Task: estimate the rev-vdW-DF2 result for the surface dissociation step AlF2* + * → AlF* + F* on Al/Ni-terminated NiAl(110) (remark: this method puts whole depositions too far uphill).
Answer: reaction energy for separately adsorbed reactants and products 0.82 eV